According to r2SCAN, trigonal As1 In4 P3 (P3m1, #156) has a unit-cell edge length a of 4.203 Å and a c of 27.62 Å.